Computed values

At the DFT (r2SCAN) level, zinc-blende AlP (F-43m) shows an average LO phonon energy of 62 meV.
According to DFT (r2SCAN), NaLi2Sb (Fm-3m) has an average LO phonon energy of 27 meV.
At the r2SCAN+rVV10 and r2SCAN level, CdGaSbSe (R3m, rhombohedral) shows an average LO phonon energy of 25 meV.
At the r2SCAN+rVV10 and r2SCAN level, InAsSe$_3$ (Cmc2$_1$, orthorhombic) shows an average LO phonon energy of 22 meV.
At the r2SCAN+rVV10 and r2SCAN level, Ca$_2$MgSbAs (Cmc2$_1$, orthorhombic) shows an average LO phonon energy of 28 meV.
According to DFT (r2SCAN), YWN$_3$ (Pmc2$_1$, orthorhombic) has an average LO phonon energy of 72 meV.
According to r2SCAN+rVV10 and r2SCAN, CdZn$_4$Te$_5$ (P3m1, trigonal) has an average LO phonon energy of 24 meV.
At the DFT (r2SCAN) level, Ga$_8$As$_7$P (F$\bar{4}$3m, cubic) shows an average LO phonon energy of 37 meV.